compound; space group; functional; result
Ti2VPd; No. 131; OFR2; average DOS within approximately ±0.2 eV of the Fermi level 0.985 states/eV per atom
Nb4N2PAs; No. 187; DFT-PBEsol; "average DOS within approximately ±0.2 eV of the Fermi level 0.481 states/eV per atom; polycrystalline shear modulus in the Voigt-Reuss-Hill approximation 98.19 GPa; Young's modulus E in the Hill approximation 257.7 GPa; elastic stiffness coefficient c11 319.5 GPa; elastic stiffness coefficient c12 145.6 GPa; elastic stiffness coefficient c13 196.5 GPa"
SrLaAu2P2; P-3m1; DFT-r2SCAN; average DOS within approximately ±0.2 eV of the Fermi level 0.345 states/eV per atom
PdCu4Sn; No. 216; WC; average DOS within approximately ±0.2 eV of the Fermi level 0.484 states/eV per atom
NiSn; No. 194; LDA (VWN); "average DOS within approximately ±0.2 eV of the Fermi level 0.536 states/eV per atom; ⟨vF⟩ 6.818 10⁵ m/s"
Ba4AgZn; No. 123; DFT-r2SCAN; "average DOS within approximately ±0.2 eV of the Fermi level 1.090 states/eV per atom; direction-averaged Drude plasma frequency 2.978 eV; in-plane Drude plasma frequency 3.085 eV; Drude plasma energy ħω_p along the c axis 2.752 eV; ⟨ρλ⟩ (orientational average) 21.13 10⁻¹⁶ Ω m²; product of resistivity and electron mean free path in the ab plane 18.64 10⁻¹⁶ Ω m²"
Ta4AlSi; I422; rSCAN; average DOS within approximately ±0.2 eV of the Fermi level 0.576 states/eV per atom
TiTaAlN; P-6m2; MS2; average DOS within approximately ±0.2 eV of the Fermi level 0.396 states/eV per atom